DFT-PBEsol predicts that AsP (11-20) [No. 160] (12.7 Å thick film) has an ionization potential of 4.8 eV.
DFT (r2SCAN) gives RuCoSi4 [C2/m] (remark: doubtful: it includes the strain energy of another functional's geometry) a formation energy of -0.4 eV per atom.
DFT-PBE predicts that pyrite-type IrS2 (001) (8.5 Å thick film) (remark: doubtful: it includes the strain energy of another functional's geometry) has a surface energy of 0.6 J/m².
DFT-PBEsol gives a (100)-oriented film of HfO2 (thickness: approx. 10 Å) an ionization potential of 7.2 eV.
PBE0+D3(BJ)-ATM gives a 2D form of Ga4TeSeS2 (remark: doubtful) an ionization potential of 6.2 eV.
PET-OMat-S (machine-learned potential) gives FeCoPtPdNi8 [Pm] a shear modulus (Hill average) of 82.29 GPa, a Young's modulus (Hill average) of 214.7 GPa, a highest zone-centre vibration of the computed cell of 271.1 cm⁻¹, an energy of mixing from Fe2PtPdNi8 and Co2PtPdNi8 in the Pm structure of 1.701 meV/atom, a Poisson's ratio (Hill average) of 0.304 and a longitudinal speed of sound in a polycrystal of 5.297 km/s.
revPBE predicts that a neutral N vacancy (next to 3 Si) in Ge3Si3N8 [P31c] (28-atom cell) has a largest spin moment on one atom of 0.050 μB.
LDA (VWN) gives a Zr substitutional on Sc (Zr_{Sc}) in rock-salt ScN (1-in-16 replacement) a density of states within about 0.4 eV of the Fermi level of 0.070 states/eV per atom.
DFT-PBEsol gives SnGe (001) [No. 51] (12.3-Å-thick slab passivated with hydrogen) a surface energy relative to the bulk and H2 molecules of 0.776 J/m².
DFT-PBEsol predicts that a N substitutional on O (N_{O}) in anti-CdCl2-type Cs2O (with 25% nitrogen) (remark: doubtful) has a lattice constant c of 20.94 Å and a change in volume per atom of 4.329 %.
DFT-PBEsol gives a sheet of WRe2S6 a mean distance to the nearest neighbour of 2.393 Å, a height between the outermost atoms of 3.217 Å, a lattice constant a of 5.334 Å and a mean distance from Re to its 6 nearest neighbours of 2.391 Å.
SCAN predicts that In4Al2As3N3 [No. 8] has a density of states within about 0.4 eV of the Fermi level of 0.040 states/eV per atom.
DFT-PBEsol predicts that LiSr3AsO6 [No. 167] has a formation energy of -2.5 eV per atom.
DFT-PBEsol gives Ta3NbCr8 [No. 156] a density of 10.80 g/cm³, a mean distance to the nearest neighbour of 2.536 Å, a lattice constant a of 4.841 Å, a lattice constant c of 7.968 Å, a mean distance from Ta to its 16 nearest neighbours of 2.875 Å and a mean distance from Nb to its 16 nearest neighbours of 2.876 Å.
PET-OMat-S (machine-learned potential) gives In4AlN5 [No. 12] a lowest optical phonon at the zone centre (negative if imaginary) of 85.75 cm⁻¹.
DFT (LDA) gives a Ga substitutional on Zn (Ga_{Zn}) (site 2 of 2) in MgZn2O3 [No. 186] (1-in-12 replacement) (remark: doubtful: it includes the strain energy of another functional's geometry) a substitution energy of 0.1 eV.
r2SCAN+D3(BJ) gives Pb substituting for Ga in InGaS2 [P63mc] (12.5% Pb) a calculated widest gap near the Fermi level of 0.488 eV and a calculated gap between filled and empty levels of 0.000 eV.
DFT (r2SCAN) gives a neutral Zn vacancy in Mg2ZnO3 [P-3m1] (24-atom cell) a net spin moment of the cell of 2 μB and a largest spin moment on one atom of 0.233 μB.
PBE+D3(BJ) gives Ga2Al3Sb5 (010) [No. 8] (6.6 Å thick film) (remark: doubtful: it includes the strain energy of another functional's geometry) a surface energy of 0.7 J/m².
DFT-PBEsol predicts that ZnCdSn2O6 [No. 146] has a formation energy of -1.5 eV per atom.
DFT (r2SCAN) gives HfZrTi2O8 [No. 47] (remark: doubtful: the cell and its end members may not have kept one structure) an energy of mixing from ZrTiO4 and HfTiO4 in the Pmmm structure of 0.487 meV/atom.
DFT (LDA) predicts that Ga2AlAs3 [No. 186] has a calculated widest gap near the Fermi level of 0.563 eV and a calculated gap between filled and empty levels of 0.563 eV.
WC predicts that cotunnite-type BaH2 (100) (6.6 Å thick film) has an electron affinity of 2.1 eV.
DFT-PBEsol predicts that Al2GaBAs4 [No. 111] has a bulk modulus of 83 GPa.